Computed values

Q: What does harmonic transition-state theory on rev-vdW-DF2 give for the surface reaction Si₂H₆_ads → SiH₃SiH₂_ads + H_ads on single-crystal Cu(111) (remark: this method missed its lab check on barriers; an adsorbate has partly split; it probably has a faster way to split)?
A: The log10(k1/s⁻¹), forward step, T = 200 °C is 12.6, the log10(k1/s⁻¹), forward step, T = 300 °C is 12.8 and the log10(k1/s⁻¹), forward step, T = 400 °C is 12.9.

Q: What does harmonic transition-state theory on RPBE//rev-vdW-DF2 give for the reaction cyclo[CH(SiCl2)CHCHCHCH]* → (Cp)* + SiCl2* on Si-terminated ZrSi2(021) (axes c < a < b)?
A: The log10(k1/s⁻¹), forward step, T = 200 °C is 9.0, the log10(k1/s⁻¹), forward step, T = 300 °C is 9.8, the log10(k1/s⁻¹), forward step, T = 400 °C is 10.3 and the log10 of the reverse rate constant in s⁻¹ at 300 °C, per site at unit coverages is 4.1.

Task: estimate the harmonic transition-state theory on optB88-vdW//rev-vdW-DF2 result for the bimolecular surface reaction of Al(CH₃)₃Cl and MoCl₃ adsorbates to Al(CH₃)₂Cl and Mo(CH₃)Cl₃ adsorbates on the (111) face of molybdenum (remark: the same calculation in rev-vdW-DF2 missed its lab check on barriers; the barrier may be far too high, as the path may not begin at the reactant's lowest pose; only an estimate, as no saddle converged).
Answer: log10 of the site-normalized forward rate constant in s⁻¹ at unit coverages, 200 °C -11.1, log10 of the site-normalized forward rate constant in s⁻¹ at unit coverages, 300 °C -6.9, log10 of the site-normalized forward rate constant in s⁻¹ at unit coverages, 400 °C -4.0 and log10 of the reverse rate constant in s⁻¹ at 300 °C, per site at unit coverages -12.4

Task: estimate the harmonic transition-state theory on rev-vdW-DF2 result for the surface reaction WOF₄_ads → WF₄_ads + O_ads on single-crystal W(110) (remark: this method missed its lab check on barriers).
Answer: log10(k1/s⁻¹), forward step, T = 200 °C 11.0, log10(k1/s⁻¹), forward step, T = 300 °C 11.2, log10(k1/s⁻¹), forward step, T = 400 °C 11.4, log10 of the reverse rate constant in s⁻¹ at 300 °C, per site at unit coverages 2.6 and log₁₀ of the surface reaction probability per collision from the gas phase at 300 °C 0.0